According to DFT-LDA, a substitutional B impurity at the Zn site in ordered Hg0.5Zn0.5Se [P-4m2] (1/8 substitution) (remark: doubtful: it includes the strain energy of another functional's geometry) has a substitution energy of 2.36 eV. At the HSE12+SOC level, Y₂IrNi [P2₁/m] shows a calculated band gap of 0.00 eV. According to HSE06 hybrid DFT, InTaOBr₄ [C2] has an electron effective mass of 0.71 electron masses. At the HSE06 hybrid DFT level, Sb substituting for Sn (site 2 of 3) in Sn3Ge3Se5Te [P3m1] (1 in 9) shows a calculated gap between filled and empty levels of 0.000 eV. According to HSE06 hybrid DFT, KFeAgF₆ [C2] has a magnetic moment of 0.44 μB per atom. According to HISS, Nb substituting for Mo in a sheet of ZnMoF6 (1 in 4) has a calculated widest gap near the Fermi level of 1.931 eV, a calculated gap between filled and empty levels of 0.035 eV, a net spin moment of the cell of 7 μB and a largest spin moment on one atom of 1.681 μB. According to r²SCAN+rVV10, a neutral Se vacancy (site 1 of 2) in Sr5SSe4 [I4/mmm] (30-atom cell, from the pure elements) (remark: doubtful: it includes the strain energy of another functional's geometry) has a formation energy of 5.24 eV. According to DFT-LDA, the (1 0 0) facet of MnPt₅ [Cmmm] (7.7 Å thick layer) has a density of states within about 0.2 eV of the Fermi level of 1.166 states/eV per atom, a spin polarisation near the Fermi level of 25.63 % and a largest spin moment on one atom of 4.042 μB. According to WC, the (0 0 1) facet of ZrRuIn [Cmcm] (11.0 Å thick layer) has a density of states within about 0.2 eV of the Fermi level of 0.873 states/eV per atom. At the r2SCAN meta-GGA level, Sr substituting for W in δ-WN [P-6m2] (1 in 18) shows a substitution energy of -0.82 eV. According to BEEF-vdW, the (0 0 1) facet of HfFeGe [I4/mmm] (19.7 Å thick layer) (remark: doubtful: it includes the strain energy of another functional's geometry) has a surface energy of 1.77 J/m². At the r2SCAN meta-GGA level, Sc₃Hf₉Al₂₂Ga₂ [P1] (dopants on nearby sites) shows a shortest distance between the two Ga atoms of 2.650 Å. At the GGA-PBEsol level, the (1 1 0) facet of Pt₂Au [I4/mmm] (4.0 Å thick layer) shows a work function of 5.75 eV. At the r2SCAN meta-GGA level, the (0 1 0) facet of NbCoB₂ [Pnma] (7.9 Å thick layer) shows a surface energy of 3.35 J/m². At the TASK level, P substituting for O (3-fold site) in Zr3GeO8 [Fmm2] (1 in 16) shows a net spin moment of the cell of 0.997 μB and a largest spin moment on one atom of 0.364 μB. According to HSE06 hybrid DFT, the (1 0 0) facet of LiBaGaP₂ [C2/m] (5.4 Å thick layer) has a calculated smallest direct gap of 1.712 eV. According to HSE06 hybrid DFT, a neutral Al vacancy (site 3 of 5) in Ga3Al5PAs7 [Pm] (32-atom cell, from the pure elements) (remark: doubtful: it includes the strain energy of another functional's geometry) has a formation energy of 5.10 eV. At the MACE-MPA-0 (machine-learned potential) level, Ge_Al in Ta₂AuAl [P4/mmm] (1 out of 8) shows a substitution energy of 0.41 eV. According to r2SCAN meta-GGA, V₂Fe [P3̄m1] has a formation energy of -0.03 eV per atom. At the GGA-PBEsol level, N_Cl (site 2 of 4) in Sc₅CCl₈ [C2/m] (1 out of 16) shows a density of states within about 0.4 eV of the Fermi level of 0.360 states/eV per atom. At the r2SCAN meta-GGA level, Ge_C (site 1 of 5) in SiC [P3m1] (1 out of 35) shows a substitution energy of 4.61 eV. At the r2SCAN meta-GGA level, Li3AgO4 [Pmmm] shows a volume of 12.2 Å³ per atom. According to GGA-PBEsol, the (1 1 0) facet of V₃SiC [Cmcm] (11.5 Å thick layer) has a surface energy of 3.26 J/m². According to GGA-PBEsol, In_Sc[0] in Sc₂In₃ [P4/m] (Sc-rich limit, 30-atom supercell) has a formation energy of 2.05 eV.